Relaxed structures from a DFT study of the reaction RuO(cymene)* → Ru(cymene)* + O* on Ru(10-15) precovered with 8.9 O per nm²

They can include metastable forms and reference structures, such as a clean host or a free molecule. Learned potentials proposed many of the starting structures, and made any amorphous part.

A slab (O15Ru100), relaxed in rev-vdW-DF2 with the first 50 atoms held:
115
Lattice="14.2115 0 0 -6.4626 11.9131 0 0 0 25" pbc="T T F"
Ru 7.378 0.919 6
Ru 6.086 3.301 6
Ru 4.793 5.684 6
Ru 3.501 8.067 6
Ru 2.208 10.449 6
Ru 0.273 0.148 6.134
Ru -1.02 2.53 6.134
Ru -2.312 4.913 6.134
Ru -3.605 7.296 6.134
Ru -4.897 9.678 6.134
Ru 4.793 1.058 6.803
Ru 3.501 3.441 6.803
Ru 2.208 5.824 6.803
Ru 0.916 8.206 6.803
Ru -0.377 10.589 6.803
Ru 11.899 0.287 6.937
Ru 10.607 2.67 6.937
Ru 9.314 5.053 6.937
Ru 8.022 7.435 6.937
Ru 6.729 9.818 6.937
Ru 2.208 1.198 7.607
Ru 0.916 3.581 7.607
Ru -0.377 5.963 7.607
Ru -1.669 8.346 7.607
Ru -2.962 10.729 7.607
Ru 9.314 0.427 7.741
Ru 8.022 2.81 7.741
Ru 6.729 5.192 7.741
Ru 5.437 7.575 7.741
Ru 4.144 9.957 7.741
Ru -0.377 1.338 8.411
Ru -1.669 3.72 8.411
Ru -2.962 6.103 8.411
Ru -4.254 8.485 8.411
Ru -5.547 10.868 8.411
Ru 6.729 0.567 8.544
Ru 5.437 2.949 8.544
Ru 4.144 5.332 8.544
Ru 2.852 7.714 8.544
Ru 1.559 10.097 8.544
Ru 11.25 1.477 9.214
Ru 9.957 3.86 9.214
Ru 8.665 6.242 9.214
Ru 7.372 8.625 9.214
Ru 6.08 11.008 9.214
Ru 4.144 0.706 9.348
Ru 2.852 3.089 9.348
Ru 1.559 5.471 9.348
Ru 0.267 7.854 9.348
Ru -1.026 10.237 9.348
Ru 8.664 1.619 9.966
Ru 7.4 4.001 10.013
Ru 6.085 6.384 10.002
Ru 4.797 8.762 9.993
Ru 3.508 11.169 10.016
Ru 1.549 0.828 10.114
Ru 0.243 3.227 10.114
Ru -2.322 7.997 10.113
Ru -1.009 5.62 10.18
Ru -3.603 10.386 10.183
Ru 6.085 1.757 10.812
Ru 4.761 4.131 10.828
Ru 3.484 6.499 10.793
Ru 2.17 8.88 10.804
Ru 0.885 11.294 10.805
Ru 11.913 3.355 10.92
Ru 10.575 5.729 10.923
Ru 9.291 8.126 10.911
Ru 7.977 10.52 10.922
Ru 13.134 0.961 10.98
Ru 3.526 1.903 11.641
Ru 0.924 6.67 11.629
Ru -0.364 9.048 11.626
Ru 10.606 1.129 11.733
Ru 2.237 4.323 11.656
Ru 7.996 5.874 11.736
Ru 6.728 8.243 11.723
Ru -1.673 11.425 11.655
Ru 9.305 3.547 11.755
Ru 5.373 10.607 11.8
Ru 0.88 2.032 12.412
Ru -0.359 4.45 12.414
Ru -1.682 6.76 12.448
Ru -3.008 9.213 12.44
Ru -4.266 11.558 12.407
Ru 6.696 3.739 12.457
Ru 5.423 6.028 12.455
Ru 4.119 8.449 12.482
Ru 2.903 10.698 12.464
Ru 7.957 1.23 12.579
Ru 11.242 4.61 13.142
Ru 8.627 9.28 13.117
O 9.635 2.155 13.164
Ru 9.927 6.925 13.173
O 2.55 1.372 13.302
Ru 5.601 1.4 13.325
Ru 12.556 2.123 13.285
O 1.265 3.786 13.318
O -1.333 8.532 13.272
Ru 0.36 11.043 13.338
Ru 7.267 11.718 13.286
Ru 4.291 3.866 13.38
Ru 2.969 6.289 13.374
Ru 1.624 8.563 13.361
O 4.474 10.105 13.584
O 12.187 0.498 14.125
O -1.374 3.839 14.075
O -4.019 8.644 14.132
O -5.348 11.035 14.063
O -2.689 6.271 14.166
O 7.205 0.795 14.422
O 0.813 9.769 14.644
O 4.949 2.587 14.651
O 3.617 5.053 14.699
O 2.141 7.346 14.738
